Calculated properties

DFT-PBE predicts that CsPbICl2 (space group P4/mmm) (remark: doubtful: the cell and its end members may not have kept one structure) has an energy of mixing ΔE_mix (reference states: CsPbCl3 and CsPbI3, both in space group Pm-3m) of 12.80 meV atom⁻¹. PET-MAD-S 1.6+D3(BJ) (machine-learned potential) gives Hf3ZrSSe7 (space group Cm) a bulk modulus K of 32 GPa. Experiment gives BN (cubic, F-43m) an electron affinity of -0.3 eV. DFT (LDA) gives a 2D sheet of BN (space group Fmm2) (layer count 2) an electron affinity (EA) of 2.1 eV. DFT-PBEsol predicts that RbBSe3(010) surface (space group P21/c) (film thickness 12.3 Å) has an average nearest-neighbor distance of 2.323 Å, a height difference between the highest and lowest nuclei in the film of 10.29 Å and a separation of the closest pair of atoms of 2.037 Å.